Calculated properties

the cubic Mg₂Ge (111) surface (14.7 Å thick film) was studied in DFT-r2SCAN, where its average nearest-neighbor distance equals 2.725 angstrom, its distance between the top and bottom atomic planes of the slab equals 12.49 angstrom and its shortest nearest-neighbor distance equals 2.679 angstrom.
the In₅PAs₄ (112̄0) surface in R3m (6.4 Å thick film) was studied in DFT-r2SCAN, where its E_vac − E_CBM equals 4.42 eV.
Within PBEsol+D3(BJ), ZnO in F4̄3m is found to have a G_VRH of 21.95 GPa, a modulus of elasticity (Hill average) of 62.91 GPa, a stiffness matrix element C11 of 166.9 GPa, a stiffness matrix element C12 of 151.9 GPa and a stiffness matrix element C44 of 43.33 GPa. In experiments on ZnO (P63mc), the shear modulus is 45.6 GPa (ceramic, pore-free). In experiments on ZnO (hexagonal, P63mc), the Young's modulus is 122 GPa (polycrystal, 293 K).
Within r²SCAN+rVV10, the PtPdSi₂ (010) surface in Pmn2₁ (16.6 Å thick film) (remark: doubtful: it includes the strain energy of another functional's geometry) is found to have a γ_surf of 1.95 J/m².
Within DFT (LDA), the (100) surface of CaBe2Ge2 in P4/nmm (4.0 Å film) (remark: doubtful: it includes the strain energy of another functional's geometry) is found to have a γ_surf of 1.31 J/m².
A sheet of H2ZnO2 in P-3m1 (4 layers) was studied in PBE+D3(BJ), where its valence band maximum below the vacuum level equals 3.83 eV.
A neutral missing La atom (V(La)) in LaAlO₃ in I4/mcm (40-atom supercell, referenced to the pure elements) was studied in PET-OMat-S (machine-learned potential), where its ΔE_f equals 11.77 eV.
Ti₂CSi in Pmn2₁ was studied in DFT-PBEsol (remark: doubtful: it includes the strain energy of another functional's geometry), where its formation energy equals -0.63 eV per atom.
Within DFT-PBE, Ga at the Sn position (Ga(Sn)) in SnSi₄C₅ in P3m1 (on 1 of 4 sublattice sites) (remark: doubtful) is found to have a substitution energy of -1.07 eV.
Within DFT-PBEsol, the Na₂PtH₆ (110) surface in Fm3̄m (7.7 Å thick film) is found to have a calculated electronic band gap of 3.58 eV.
Within DFT-PBEsol, a neutral missing O atom (V(O)) (next to 3 Mg and 1 Zn) in MgZnO₂ in R3m (28-atom supercell, referenced to the pure elements) is found to have a ΔE_f of 5.65 eV.
The (010) surface of Ga4AlAs5 in Cm (6.1 Å film) was studied in AM05, where its valence band maximum below the vacuum level equals 4.98 eV.